## Y₄Sb₂TeSe (P2/m)
r2SCAN+rVV10 results
K0: 70 GPa

## C₃H₈CaNO₇P (P2₁)
r2SCAN+rVV10 results
K0: 38 GPa

## Pt₂Mg₃ (Immm)
DFT (r2SCAN) results
K0: 100 GPa

## EuLiCs₂Br₆ (Fm3̄m)
r2SCAN+rVV10 results
K0: 22 GPa

## NiNb₃Si₃ (C2/m)
DFT (r2SCAN) results
K0: 208 GPa

## Zn₈AuPt₂ (Immm)
DFT (r2SCAN) results
K0: 121 GPa

## BaZnGeSe4 (Ama2)
r2SCAN+rVV10 results
K0: 32 GPa

## Bi3MnSe6 (R3)
r2SCAN+rVV10 results
K0: 54 GPa